cubic Dy2O3, point defect N_O, Δμ at the growth limit of lowest defect ΔHf by r2SCAN with HSE06 band edges → formation energy at the VBM for charge state +3 -2.14 eV, formation energy at the VBM for charge state +2 -1.04 eV, formation energy at the VBM for charge state 0 2.08 eV, formation energy at the VBM for charge state -1 4.49 eV